Calculated properties

monoclinic digallium trisulfide in Cc, #9 was studied in r2SCAN+rVV10, where its shear elastic modulus equals 28 GPa and its elastic modulus (E) equals 69 GPa. the titanium niobium carbide TiNbC2 in R-3m, #166 was studied in r²SCAN, where its electrical resistivity of a square nanowire 8 nm wide at room temperature (r2SCAN, with any SOC correction) equals 32.7 uOhm cm, its electron transport relaxation time τ_tr at room temperature (Drude model, r2SCAN, incl. any SOC correction) equals 7.4 fs, its phonon-limited resistivity at 77 K from the Ziman formula (r2SCAN, including any spin-orbit correction) equals 1.41 uOhm cm, its ħω_p (r2SCAN, incl. any SOC correction) equals 5.92 eV, its temperature coefficient of resistivity (TCR) due to electron-phonon scattering at room temperature equals 0.465 % per K and its ρ_max/ρ_min over directions (r2SCAN, SOC-corrected where applicable) equals 1.06. Zr3SiC in Cmcm was studied in r²SCAN, where its electrical resistivity of a square nanowire 8 nm wide at room temperature (r2SCAN, with any SOC correction) equals 25.7 uOhm cm, its electron transport relaxation time τ_tr at room temperature (Drude model, r2SCAN, incl. any SOC correction) equals 10.6 fs, its phonon-limited resistivity at 77 K from the Ziman formula (r2SCAN, including any spin-orbit correction) equals 3.57 uOhm cm, its intraband plasma energy at the r2SCAN level equals 3.81 eV, its phonon-limited TCR at room temperature (r2SCAN, including any SOC correction) equals 0.398 % per K and its ρ_max/ρ_min over directions (r2SCAN, SOC-corrected where applicable) equals 2.80. the potassium cadmium arsenide K4CdAs2 in R-3m, #166 was studied in r2SCAN+rVV10, where its κ_L along the highest-κ direction at room temperature (r2SCAN, BTE) equals 1.30 W/mK. Within r2SCAN+rVV10, Pb2IClF2 in P4mm, #99 is found to have a calculated density of 7.38 g/cm3, an E_hull (compound itself excluded from the hull) of 12 meV per atom and a cohesive energy of 3.67 eV atom⁻¹. Within r²SCAN, a (0001)-oriented surface of Pt-Au compound Pt2Au in P-3m1, #164 is found to have a surface energy σ of 1.3 J/m^2. Within r2SCAN+U, the manganese palladium oxide MnPd3O6 in P2/m, #10 is found to have a formation energy of -1.0 eV atom⁻¹. LiCuF2 in R-3m was studied in HSE, where its computed direct band gap equals 4.75 eV, its calculated density equals 4.09 g/cm3 and its E_hull (compound itself excluded from the hull) equals 68 meV per atom. Within r²SCAN, the cadmium zinc selenide Cd4ZnSe5 in I-4, #82 is found to have a formation energy of -0.8 eV atom⁻¹. A (100)-oriented surface of pentavanadium trisilicide in I4/mcm, #140 was studied in r²SCAN, where its E_vac − E_F equals 3.6 eV. The (311) surface of TaVCo4 in F-43m was studied in r²SCAN, where its surface energy σ equals 2.7 J/m^2. Within Ziman's formula (on r2SCAN's electron-phonon coupling, with PBEsol's spin-orbit correction), In4SbTe3 in I4/mmm, #139 is found to have a phonon-limited TCR at room temperature (r2SCAN, including any SOC correction) of 0.342 % per K. the scandium zirconium nitride Sc3ZrN3 in C2/m, #12 was studied in r²SCAN, where its calculated density equals 4.75 g/cm3, its E_hull (compound itself excluded from the hull) equals 60 meV per atom, its cohesive energy equals 6.41 eV atom⁻¹ and its electronic density of states at the Fermi level N(E_F) equals 0.38 per eV per atom. Within Boltzmann equation in r2SCAN+U, the strontium iron uranium oxide Sr2FeUO6 in P2_1/c, #14 is found to have a relative contribution of phonon coherences to the lattice thermal conductivity at room temperature (BTE, r2SCAN+U) of 14.29 % and a mean phonon Γ/ω (r2SCAN+U, 300 K) of 3.2 %. Within r²SCAN, the actinium rhodium oxide Ac5Rh2O12 in C2/m, #12 is found to have a bulk modulus K of 127 GPa. the indium aluminum telluride InAlTe3 in Cc, #9 was studied in r2SCAN+rVV10 with independent particles and HSE06's gap, where its spread in the absorption edge across light polarizations equals 0.27 eV, its ion-clamped dielectric constant within the independent-particle approximation (IPA) equals 8.27 and its α(589 nm) equals 5.18 per μm. the magnesium cadmium tin phosphide MgCdSn2P4 in I-4, #82 (temperature: 300) was studied in r2SCAN+rVV10, where its κ_L along the highest-κ direction at room temperature (r2SCAN, BTE) equals 14.53 W/mK, its mean κ_lat at room temperature with no phonon–isotope scattering (r2SCAN phonon BTE) equals 15.27 W/mK, its r2SCAN BTE 4ph share of heat-carrying phonon scattering at room temperature equals 15.0 %, its phonon mean free path at 50% cumulative lattice thermal conductivity at room temperature (BTE, r2SCAN) equals 311.6 nm, its κ_L along a at room temperature (BTE, r2SCAN) equals 14.50 W/mK and its b-axis lattice thermal conductivity at room temperature from the Boltzmann transport equation with r2SCAN equals 14.50 W/mK. Within r²SCAN, HgGa4As4Se in R3m, #160 is found to have a κ_L along the highest-κ direction at room temperature (r2SCAN, BTE) of 5.52 W/mK. Within r2SCAN+rVV10, the zinc beryllium telluride ZnBe3Te4 in P-43m, #215 is found to have a shear elastic modulus of 37 GPa and an elastic modulus (E) of 91 GPa. germanium ditelluride in P2_1/c, #14 was studied in rev-vdW-DF2, where its calculated density equals 5.72 g/cm3, its E_hull (compound itself excluded from the hull) equals 91 meV per atom and its electronic density of states at the Fermi level N(E_F) equals 0.21 per eV per atom. Within Boltzmann equation in r2SCAN, ScVO2(TeO3)2 in P2_1/c, #14 is found to have a proportion of κ_L due to wave-like phonon tunnelling at room temperature (Boltzmann equation, r2SCAN) of 44.55 %, a r2SCAN Boltzmann-transport lattice thermal conductivity anisotropy (highest/lowest direction) at room temperature of 1.60, a smallest eigenvalue of the κ_L tensor at room temperature (r2SCAN-BTE) of 0.85 W/mK and an average phonon linewidth-to-frequency ratio at room temperature from the Boltzmann transport equation with r2SCAN of 4.34 %. A (100)-oriented surface of SrLaEuNbO6 in P-1, #2 was studied in r²SCAN, where its surface energy σ equals 0.9 J/m^2. Within r2SCAN+rVV10, the magnesium mercury cadmium telluride MgHg2CdTe4 in I-42m, #121 is found to have a volume per atom of 34 A^3/atom. Within an optimally tuned hybrid with spin-orbit coupling, the calcium hafnium sulfide Ca6HfS8 in Fm-3m, #225 is found to have a computed band gap E_g of 4.0 eV.